Simulation summary

Compound  Space group  Method  Remark  Result
ScZr2N2  Immm  r2SCAN meta-GGA  -  elastic constant (C44) 98.1 GPa; elastic constant (C55) 53.3 GPa; elastic constant (C66) 126 GPa
C3H12NNaO8P2  #2  r²SCAN+rVV10  -  elastic constant (C45) -5.7 GPa; elastic constant (C46) -3.1 GPa; elastic constant (C56) 0.9 GPa
La2Rh5Cu5  Pmmm  r2SCAN meta-GGA  -  elastic constant (C11) 264 GPa; elastic constant (C12) 108 GPa; elastic constant (C13) 92.0 GPa; elastic constant (C22) 234 GPa; elastic constant (C23) 117 GPa; elastic constant (C33) 229 GPa
cubic ye'elimite (Ca4Al6O12(SO4))  -  r2SCAN meta-GGA  -  elastic constant (C11) 122 GPa; elastic constant (C12) 83.2 GPa; elastic constant (C44) 53.6 GPa
TmAgGe  #189  r2SCAN meta-GGA  -  elastic constant (C11) 168 GPa; elastic constant (C12) 53.6 GPa; elastic constant (C13) 63.6 GPa; elastic constant (C33) 169 GPa; elastic constant (C44) 66.6 GPa
Fe2Pt9Au  #123  r2SCAN meta-GGA  -  elastic constant (C11) 315 GPa; elastic constant (C12) 211 GPa; elastic constant (C13) 203 GPa; elastic constant (C33) 310 GPa; elastic constant (C44) 80.7 GPa; elastic constant (C66) 109 GPa
Mg6Pt5  #65  r2SCAN meta-GGA  elastically unstable  elastic constant (C11) 193 GPa; elastic constant (C12) 45.7 GPa; elastic constant (C13) 84.4 GPa; elastic constant (C22) 183 GPa; elastic constant (C23) 79.4 GPa; elastic constant (C33) 193 GPa
Nd2Fe15Al2  R-3m  r2SCAN meta-GGA  -  elastic constant (C11) 187 GPa; elastic constant (C12) 112 GPa; elastic constant (C13) 68.5 GPa; elastic constant (C33) 186 GPa; elastic constant (C44) 59.2 GPa; elastic constant (C14) 1.8 GPa
Ba9Nb2O(CN2)N8  #2  r2SCAN meta-GGA  -  elastic constant (C45) -1.4 GPa; elastic constant (C46) -0.4 GPa; elastic constant (C56) 0.6 GPa
CrFeAs4  P2/m  r2SCAN meta-GGA  -  elastic constant (C46) -3.8 GPa
Ta2CrRu  #123  r2SCAN meta-GGA  -  elastic constant (C11) 474 GPa; elastic constant (C12) 151 GPa; elastic constant (C13) 149 GPa; elastic constant (C33) 475 GPa; elastic constant (C44) 84.2 GPa; elastic constant (C66) 92.1 GPa
Au5Zn  #123  r2SCAN meta-GGA  -  elastic constant (C11) 169 GPa; elastic constant (C12) 131 GPa; elastic constant (C13) 141 GPa; elastic constant (C33) 155 GPa; elastic constant (C44) 30.8 GPa; elastic constant (C66) 17.4 GPa